{"formula": "monoclinic V2Ti2O7", "sg": "No. 12", "xc": "PBEsol+DMFT", "largest lasting moment of a d shell in the paramagnet [μB]": 1.946, "largest instantaneous moment of a d shell [μB]": 2.151}
{"formula": "tetragonal CrPd9Ag2", "sg": "No. 123", "case": "opposite spins on successive (001) layers", "xc": "r²SCAN", "lattice constant a [Å]": 3.941, "lattice constant c [Å]": 11.79, "density [g/cm³]": 11.11, "mean distance to the nearest neighbour [Å]": 2.759}
{"formula": "Ca2AgBiS4", "sg": "P2/m", "xc": "PET-MAD-S 1.6 (machine-learned potential)", "volume [Å³ per atom]": 23.0}
{"formula": "CdS", "sg": "P63mc", "case": "started as P63mc", "xc": "r2SCAN0", "calculated band gap [eV]": 3.16, "observed": "CdS (wurtzite, zincblende): band gap = 2.42 eV (300 K, direct)"}
{"formula": "rhombohedral SrHfF6", "sg": "No. 148", "xc": "GAM", "energy of formation [eV per atom]": -3.86}
{"formula": "monoclinic Rb2K2AgAuP2", "sg": "No. 6", "case": "biaxially strained by +1.5% in the (010) plane, cell otherwise fixed", "xc": "HSE06", "mean distance to the nearest neighbour [Å]": 2.945, "shortest distance from Ag to its first shell of neighbours [Å]": 2.453, "longest distance from Ag to its first shell of neighbours [Å]": 2.461}
{"formula": "orthorhombic MnFe3Co3", "sg": "No. 42", "xc": "HSE06", "remark": "doubtful: it includes the strain energy of another functional's geometry", "energy of formation [eV per atom]": -0.13}
{"formula": "rhombohedral SnS2", "sg": "No. 166", "xc": "r2SCAN+rVV10", "volume [Å³ per atom]": 25.7}
{"formula": "AsSe2", "sg": "R-3m", "xc": "vdW-DF-cx", "remark": "doubtful: it includes the strain energy of another functional's geometry", "energy of formation [eV per atom]": -0.02}
{"formula": "triclinic Hf2Ti7C6", "sg": "No. 1", "xc": "PET-OMAD-S (machine-learned potential)", "volume [Å³ per atom]": 12.5}
{"formula": "hexagonal Pd2Ga3", "sg": "No. 194", "case": "lattice parameters set to Pd2Sn3 values", "xc": "PBEsol+DMFT", "largest lasting moment of a d shell in the paramagnet [μB]": 0.007, "largest instantaneous moment of a d shell [μB]": 0.718, "mass enhancement of the quasiparticles": 1.009}
{"formula": "orthorhombic Pt4P2O9", "sg": "No. 62", "xc": "r²SCAN", "energy of formation [eV per atom]": -1.08}
{"formula": "monoclinic ordered Sn0.5GeSi1.5N4", "sg": "No. 6", "xc": "SCAN", "mean electron mass [electron masses]": 0.36}
{"formula": "Ca3Ag2Ga", "sg": "P4/mmm", "case": "-2% biaxial strain in the (100) plane", "xc": "rev-vdW-DF2", "density of states within about 0.2 eV of the Fermi level [states/eV per atom]": 0.626}
{"formula": "monoclinic W5Ag3", "sg": "No. 12", "xc": "EAM (force field)", "shear modulus (Hill average) [GPa]": 87.06, "Young's modulus (Hill average) [GPa]": 233.3, "Poisson's ratio (Hill average)": 0.340, "longitudinal speed of sound in a polycrystal [km/s]": 4.857, "transverse speed of sound in a polycrystal [km/s]": 2.392, "elastic Debye temperature [K]": 311.3}
{"formula": "monoclinic ordered Sr0.5Ca0.5P2", "sg": "No. 5", "case": "3 GPa", "xc": "HSE12", "remark": "doubtful: the k-mesh, or the interpolation on it, may be too coarse", "density of states within about 0.2 eV of the Fermi level [states/eV per atom]": 0.144}
{"formula": "orthorhombic HfNb2P", "sg": "No. 63", "case": "(001)-plane biaxial strain: +4.5%", "xc": "PBEsol", "volume [Å³ per atom]": 17.9}
{"formula": "monoclinic IrNi4CuAl4", "sg": "No. 8", "xc": "rSCAN", "density of states within about 0.2 eV of the Fermi level [states/eV per atom]": 0.392}
{"formula": "rhombohedral Ba2BiAsO6", "sg": "No. 148", "case": "lattice parameters set to Ba2BiSbO6 values", "xc": "r²SCAN", "remark": "doubtful", "mean electron mass [electron masses]": 0.30}
{"formula": "Mg2Nb3O8", "sg": "C2/m", "xc": "vdW-DF2", "remark": "doubtful: a missing or small moment may come from starting with too little spin, or none", "density of states within about 0.4 eV of the Fermi level [states/eV per atom]": 0.289}
{"formula": "orthorhombic La4PtO8", "sg": "No. 65", "xc": "HSE06", "lattice constant a [Å]": 5.508, "lattice constant b [Å]": 12.62, "lattice constant c [Å]": 5.385, "density [g/cm³]": 7.799, "mean distance to the nearest neighbour [Å]": 2.126, "shortest distance from O to its first shell of neighbours [Å]": 1.959}
{"formula": "ZrWGe", "sg": "P4/nmm", "xc": "PBEsol", "volume [Å³ per atom]": 17.4}
{"formula": "tetragonal FePt4Pd3", "sg": "No. 139", "xc": "revTPSS", "calculated band gap [eV]": 0.00}
{"formula": "Ti2CrCoPt2Al2", "sg": "Pmmm", "xc": "PBEsol+DMFT", "largest lasting moment of a d shell in the paramagnet [μB]": 0.512, "largest instantaneous moment of a d shell [μB]": 1.854, "mass enhancement of the quasiparticles": 1.549}